First-principles data

* monolayer SnS2 sliding on monolayer HfS2 from the antiparallel AbC AcB to the antiparallel AbC BaC configuration, stacking sequence read from the bottom up, capital letters denote anions, lattice-matched by strain: optB86b-vdW (remark: not checked against measurements) maximum restoring shear stress for interlayer sliding away from AbC AcB stacking 371 MPa
* Ti(N(CH3)2)Cl2* → TiCl2* + N(CH3)2* on the Si/Ti-terminated Ti5Si3(0001) surface: rev-vdW-DF2 (remark: the program warned about an electronic state) length of the breaking Ti-N bond in the transition state 3.43 Å, magnitude of the TS imaginary frequency with the slab atoms held fixed 30 cm^-1, net Bader charge on the adsorbate in the activated complex -0.64 e, ZPE difference between transition state and initial state -0.03 eV
* perovskite (CaTiO3)_8 containing 1 Ti-site In and 1 O-site F, energetically preferred among sampled configurations, mechanically free, P1 structure: r²SCAN+rVV10 (remark: not checked against measurements) mean bond distance around Ca 2.448 Å, d_min of Ca bonds 2.263 Å, Ca-site ECoN 7.3, maximum Ca displacement from the ideal position 0.36 Å, mean bond distance around Ti 1.949 Å, d_min of Ti bonds 1.787 Å
* amorphous Ga-Zn oxide (Ga:Zn = 5:1), O atom (bonded to 3 Ga; 2.73 Å from the defect) at an O vacancy with one H 2.1 Å away (charge -1; as H on metal; the missing O was bonded to 3 Ga; the metals nearest to the vacant site are Ga at 1.5 Å, Ga at 1.6 Å, Ga at 2.1 Å, Ga at 3.2 Å and Zn at 3.3 Å): r2SCAN (remark: such values missed their lab check; a learned potential made the glass; metals trap two of the electrons; the sign means little, as η is near 1) NQCC C_Q for ¹⁷O 5.47 MHz, EFG asymmetry parameter η 0.96
* Re_2/h-BN monolayer, unreacted with the surface: PBEsol (remark: the same calculation in r2SCAN+rVV10 missed its lab check; the flat form may be barely stable, or a saddle) E_upright/heaped − E_flat -0.36 eV
* Ta2AlC in P63/mmc, vacancy-assisted sodium migration, substituting for Al, as a complex with a vacant Al site: r2SCAN (remark: not checked against measurements) impurity–vacancy binding energy (positive if attractive) -0.13 eV
* HfO2 in Pca21, Ta on Hf's site next to interstitial H, in its lowest form at each charge: r2SCAN (remark: not checked against measurements) relaxation volume at charge -1, Fermi level at the top of the valence band 2.6 Å3, V_rel (q = -1, EF = CBM) 0.8 Å3
* a 6-atom Ta cluster on monolayer MoSe2, unreacted with the surface: r²SCAN+rVV10 (remark: this method missed its lab check; rests on an intact structure that is metastable against reacting with the surface; the flat form isn't level) E_upright/heaped − E_flat -3.88 eV
* WOCl4* → WOCl3* + Cl* on the Si-terminated tetragonal WSi2(112) surface with 4.8 CH3/nm² preadsorbed, surface cell area 1.24 nm²: RPBE//rev-vdW-DF2 (remark: includes a transfer of charge that depends on the cell, and is probably overstated; the surface itself rearranges; the layer rearranges into a higher form than its reference, and a lower one may exist; DFT didn't follow the whole path) activation energy from the adsorbed reactant 2.84 eV
* am-InGaZnO4, O atom (bonded to 1 In, 1 Ga and 1 Zn; 3.10 Å from the defect) at an O vacancy holding one H (charge -1; as H on metal; the missing O was bonded to 2 In and 2 Zn; nearest metals Zn at 1.8 Å, Zn at 2.0 Å, In at 2.1 Å, In at 2.6 Å and Zn at 3.8 Å): r2SCAN (remark: not checked against measurements; a learned potential made the glass; it may ionize in a larger cell; metals trap two of the electrons, and in HSE06 such forms are almost never as stable as charge +1; without the cell's charged background, about 0.2 eV higher per unit of positive charge; with the core hole its sign may differ) initial-state O 1s binding energy relative to the average for oxygen in the defect-free film 0.18 eV, O 1s binding energy shift in the initial-state approximation, relative to the same atom without the defect 0.20 eV
* wurtzite AlN in P63mc, Hf on Al's site next to a vacancy of N, charge +1, spin 1/2, about Cs symmetry: HSE06 net unpaired spin on all aluminum atoms combined 0.39 electrons, net unpaired spin on all hafnium atoms combined 0.36 electrons, net unpaired spin on all nitrogen atoms combined 0.25 electrons
* polar Pca2₁ HfO2 containing Lu on 6.25% of cation sites together with compensating O-site vacancies on 1.56% of O sites, film orientation (001), -2% biaxial strain, Hf30Lu2O63 simulation cell, one quasi-random structure: PBEsol (remark: not checked against measurements) εr^S (static, mean) 20.6, κ along the surface normal of the film (static, fixed strain) 21.8, direction-averaged optical permittivity 5.09, εa at fixed strain (static, long axis) 18.3, static dielectric constant along b at fixed strain 21.7, ε33^S (static, polar axis c) 21.8
* Al(111) surface, no adsorbates or surface termination groups, reaction SiHMe3 → SiMe3* + H* (dissociative adsorption), 1.10 nm² surface cell: r²SCAN+rVV10 d(Si–H) at the TS (bond cleaved) 1.89 Å, lower bound on ν_imag at the transition state 581 cm^-1
* one H2O inserted into the amorphous Ga2O3 network as either an intact molecule or a pair of hydroxyls, mean over sites next to voids, EF = E_CBM, referenced to gas-phase water: HSE06 (remark: a learned potential made the glass; not checked against measurements, and a related check on crystals missed; without dispersion) E_form, q = 0, as two hydroxyl groups -0.76 eV, formation energy of the undissociated molecule at charge 0 -0.34 eV
* gaseous ZnCl(acac), name: (acetylacetonato)chlorozinc: binary-encounter-Bethe (BEB) theory on G0W0 levels//ωB97X-D3(BJ) (remark: not checked against measurements) electron energy at the peak of the ionisation cross section 84 eV
* HfO2/SiO2 on Si0.75Ge0.25(001) strained to Si, Si atom (bonded to 3 Si at 2.35 to 2.41 Å; 2.2 Å from the defect's centre; 7.3 Å into the Si0.75Ge0.25 from the Si0.75Ge0.25/SiO2 interface at the channel's lower face) at a Si vacancy (charge -1; spin moment 1 μB; 7.3 Å into the Si0.75Ge0.25 from the Si0.75Ge0.25/SiO2 interface at the channel's upper face) in a stack: PBEsol ΔSCF on HSE06 geometries (remark: atoms' shifts narrowly missed their lab check; one small model of the interface; the alloy is an ordered stand-in; includes a move of the unpaired electrons, which photoemission may not show; the frozen core made Si's shifts 12% too large in test molecules) total Si 2p BE shift minus its initial-state part (ref. mean line inside defect-free Si0.75Ge0.25) -0.48 eV
* [MoO(C2H4NO2)(OH)2(H2O)] dissolved in water, distorted octahedral, doublet, ligand bound by 1 amine N and 1 carboxyl O; ligand, in any protonation state: glycinate: ωB97M-V/SMD//B3LYP-D4 with no outer waters E_HOMO -8.921 eV, LUMO energy (may be a diffuse state) -0.081 eV, Gibbs energy of solvation in a continuum solvent -184.8 kJ/mol, μ 14.51 D
* gaseous TiCl3(NMe2), name: trichloro(dimethylamido)titanium: CCSD(T)//ωB97X-D3(BJ) (remark: not checked against measurements; the ion is at best metastable) first adiabatic ionization energy 8.88 eV
* gaseous TaCl(NH2), name: amidochlorotantalum: G0W0@ωB97X-D3(BJ)//ωB97X-D3(BJ) (remark: not checked against measurements; a ground state's spin is unsure; spin-contaminated) EB of occupied level 1 (numbered from the HOMO, degenerate levels grouped) 7.0 eV, EB of occupied level 2 (numbered from the HOMO, degenerate levels grouped) 7.6 eV, EB of occupied level 3 (numbered from the HOMO, degenerate levels grouped) 7.7 eV, EB of occupied level 4 (numbered from the HOMO, degenerate levels grouped) 10.9 eV, EB of occupied level 5 (numbered from the HOMO, degenerate levels grouped) 12.0 eV, EB of occupied level 6 (numbered from the HOMO, degenerate levels grouped) 12.7 eV
* polar Pca2₁ Hf0.5Zr0.5O2 containing Gd on 12.5% of cation sites together with compensating O-site vacancies on 3.12% of O sites, (111) epitaxial film, biaxial strain of -2%, alloy modelled by one Hf14Zr14Gd4O62 SQS, spatially uniform switching via a tetragonal structure: r²SCAN+rVV10 (remark: not checked against measurements; the tetragonal structure is distorted; the reversed state isn't stable) barrier toward the tetragonal phase 33.6 meV per formula unit
* 4H-SiC in P63mc, complex of phosphorus incorporated on the silicon sublattice and boron incorporated on the silicon sublattice, 4H polytype, charge 0, Cs symmetry, atom: the defect's B, with 4 C as neighbours: r2SCAN (remark: the defect has a further local mode, which wasn't calculated) on-site force constant along the stiffest axis (all other atoms fixed) 17.0 eV/Å², second-largest eigenvalue of the single-atom Hessian (all other atoms frozen) 15.8 eV/Å², on-site force constant along the softest direction (all other atoms fixed) 12.6 eV/Å²
* Ir(111) surface step CH3OH(a) → CH2OH(a) + H(a) (1.9 MeCp/nm² preadsorbed), surface cell area 1.61 nm²: harmonic transition-state theory on rev-vdW-DF2 (remark: this method missed its lab check on clean surfaces' barriers; any barrier to entering the layer is left out) log₁₀ of the reaction probability per gas-surface collision at 300 °C, without blocking by the layer -4.9
* Ni(CO)2 adspecies on the Al termination of NiAl(100): rev-vdW-DF2 minimum bond length from adsorbed-species nickel to surface aluminum 2.44 Å, shortest Ni-Ni bond length at the adsorbate/surface interface 2.72 Å, Ni–C bond distance in the adsorbate 1.77 Å, C–O bond distance in the adsorbate 1.16 Å
* ZnO, silver incorporated on the zinc sublattice, q = -1, defect density 1×10²⁰ cm⁻³, without phonon-carrier scattering, orientational average: HSE06 (partly with r²SCAN force constants) + T-matrix and Boltzmann transport (remark: the same calculation in r2SCAN missed its lab check on dopants that give free carriers; the defect's scattering is probably a little low) 200 K lattice thermal conductivity 43.2 W/mK, 400 K lattice thermal conductivity 23.5 W/mK, 600 K lattice thermal conductivity 15.9 W/mK